Simulation summary

When Ga3B2Bi5 (I-4m2, No. 119) is calculated with DFT-PBEsol, the electronic density of states near the Fermi level (within about 0.2 eV) is 0.152 states/eV per atom, the arithmetic mean of the Voigt and Reuss shear moduli is 24.92 GPa, the isotropic Young's modulus in the Voigt–Reuss–Hill (VRH) scheme is 64.56 GPa, the C11 is 84.42 GPa, the C12 is 33.44 GPa and the C13 is 39.48 GPa.
When TiAuZn4 (P6/mmm) (on the lattice of ZrAuZn4) is calculated with DFT-HSE06, the calculated band-gap energy is 0.00 eV.
When Ba4N2HI (R-3m, No. 166) is calculated with AM05, the C33 is 61.30 GPa, the C44 is 17.78 GPa, the Poisson's ratio (Hill) is 0.274, the polycrystalline longitudinal sound velocity is 3.392 km s⁻¹, the transverse acoustic velocity vT in polycrystalline form is 1.892 km s⁻¹ and the Debye temperature derived from elastic moduli is 207.7 K.
We ran r2SCAN+D3(BJ)+SOC on the copper fluoride CuF3 (P6322, No. 182) and found that its atomic volume is 10.5 A^3/atom.
When intermetallic CoAuSn4 (P4/mmm, No. 123) is calculated with PBEsol+DMFT, the maximum long-time d-shell magnetic moment in the paramagnetic phase is 0.152 μ_B, the largest instantaneous d-shell moment m_inst is 1.363 μ_B and the mass enhancement m*/m is 1.197.
We ran DFT-PBEsol on the strontium lead fluoride SrPbF6 (R-3, No. 148) and found that its nearest-neighbor distance averaged over all atoms is 2.117 Å and its mean distance d_avg of the 6 nearest atoms from the Pb site is 2.077 Å.
When the barium lanthanum palladium phosphide BaLaPd2P2 (P-3m1, No. 164) (at 6 GPa) is calculated with r2SCAN+SOC, the atomic volume is 21.4 A^3/atom.
We ran DFT-PBEsol on intermetallic TiCu2Al (Fm-3m, No. 225) (+3% uniaxial strain along [110]) and found that its lowest zone-centre optic mode frequency (negative when imaginary) is 129.7 cm^-1.
We ran DFT-r2SCAN on BeInAlTeSe3 (P1, No. 1) (at 3 GPa) and found that its static εr is 9.5.
We ran WC on Al3PAsSb (C2221, No. 20) (remark: doubtful) and found that its electron effective mass is 0.30 mₑ.
We ran optB88-vdW on SrZn3Al (I4mm) and found that its atomic volume is 20.6 A^3/atom.
We ran DFT-r2SCAN on GeGa4STe6 (P-3m1, No. 164) (remark: doubtful: it includes the strain energy of another functional's geometry) and found that its formation energy is -0.19 eV/atom.
When the palladium silicide Pd3Si2 (P-3m1, No. 164) is calculated with SCAN, the formation energy is -0.54 eV/atom.
When intermetallic Ni5Al3 (Cmmm, No. 65) (+2% biaxial strain in the (100) plane, other dimensions held) is calculated with PET-OMat-S (machine-learned potential), the lowest zone-centre optic mode frequency (negative when imaginary) is 100.5 cm^-1.
When intermetallic TiV2 (Cmmm, No. 65) is calculated with PET-OMat-S (machine-learned potential), the arithmetic mean of the Voigt and Reuss shear moduli is 33.04 GPa, the isotropic Young's modulus in the Voigt–Reuss–Hill (VRH) scheme is 91.82 GPa, the Poisson's ratio (Hill) is 0.390, the polycrystalline longitudinal sound velocity is 5.699 km s⁻¹, the transverse acoustic velocity vT in polycrystalline form is 2.423 km s⁻¹ and the Debye temperature derived from elastic moduli is 332.6 K.
We ran TM on LaSi2Sb (P4/mmm, No. 123) and found that its atomic volume is 21.6 A^3/atom.
We ran DFT-PBEsol on Ba2PI (R-3m, No. 166) and found that its hole eff. mass (directional harmonic avg.) is 1.172 mₑ, its arithmetic mean of the Voigt and Reuss shear moduli is 15.28 GPa, its isotropic Young's modulus in the Voigt–Reuss–Hill (VRH) scheme is 38.90 GPa, its C11 is 51.72 GPa and its C12 is 16.72 GPa.
We ran DFT-PBEsol on the gallium aluminum arsenide Ga3AlAs4 (R3m, No. 160) and found that its lowest zone-centre optic mode frequency (negative when imaginary) is 48.63 cm^-1, its orientation-averaged phonon thermal conductivity at 300 K is 29.15 W m⁻¹ K⁻¹, its κ_lat ⊥ c at 300 K is 31.68 W m⁻¹ K⁻¹ and its average lattice thermal conductivity of the isotopically pure crystal at 300 K is 29.57 W m⁻¹ K⁻¹.
When HfRuI6 (P-31m) (+1.5% biaxial strain in the (0001) plane, other dimensions held) is calculated with DFT (LDA) (remark: without LO-TO splitting), the highest optical phonon frequency at Γ is 214 cm^-1.
When the aluminum indium tungsten oxide AlInWO6 (P312, No. 149) is calculated with DFT-PBEsol, the polycrystalline longitudinal sound velocity is 7.347 km s⁻¹, the transverse acoustic velocity vT in polycrystalline form is 4.152 km s⁻¹ and the Debye temperature derived from elastic moduli is 627.5 K.
We ran DFT (LDA) on the actinium copper fluoride AcCuF6 (C2/m, No. 12) (at 7.5 GPa) and found that its net magnetization is 0.00 μB per atom.
When the hafnium aluminum boride Hf3Al2B4 (R32, No. 155) (+0.8% uniaxial strain along [1-100]) is calculated with BEEF-vdW, the electronic density of states near the Fermi level (within about 0.2 eV) is 0.136 states/eV per atom, the strain energy is 0.705 meV/atom and the uniaxial stress (+ tensile, − compressive) is 2.251 GPa.
We ran r2SCAN+SOC on Cu2GeS3 (Imm2, No. 44) and found that its atomic volume is 18.3 A^3/atom.
When AuSH (P-1, No. 2) is calculated with r2SCAN+D3(BJ), the atomic volume is 19.0 A^3/atom.
When Ga3P2As (I-4m2, No. 119) is calculated with DFT-HSE06, the calculated band-gap energy is 2.16 eV.
When intermetallic TiMo5RuAg (Pmm2, No. 25) is calculated with DFT-PBEsol (remark: without LO-TO splitting), the highest optical phonon frequency at Γ is 323 cm^-1.
When the indium aluminum antimonide In4AlSb5 (I-4, No. 82) is calculated with r2SCAN+D3(BJ), the calculated smallest direct gap is 0.517 eV.
When CdAlSiN3 (P21) is calculated with optB88-vdW (remark: doubtful: it includes the strain energy of another functional's geometry), the formation energy is -1.06 eV/atom.
We ran DFT-r2SCAN on the lead magnesium tin telluride Pb2MgSnTe4 (R-3m, No. 166) and found that its ρ is 6.899 g/cm3, its nearest-neighbor distance averaged over all atoms is 3.141 Å, its lattice parameter along the a axis is 4.486 Å, its cell length c is 44.25 Å and its mean distance d_avg of the 6 nearest atoms from the Mg site is 3.041 Å.
We ran optPBE-vdW on BaIrF6 (R-3m) and found that its electronic density of states near the Fermi level (within about 0.2 eV) is 0.930 states/eV per atom, its spin polarisation near the Fermi level is -97.78 % and its max. atomic spin moment ms is 0.700 μ_B.
When intermetallic CrPd4 (I4/m, No. 87) is calculated with PBEsol+DMFT (remark: not the ground state), the maximum long-time d-shell magnetic moment in the paramagnetic phase is 4.194 μ_B and the largest instantaneous d-shell moment m_inst is 4.307 μ_B.
We ran DFT-r2SCAN on intermetallic Lu2NiZn (Fm-3m, No. 225) (remark: doubtful: two programs disagree under PBEsol) and found that its electron-phonon interaction constant lambda is 0.361.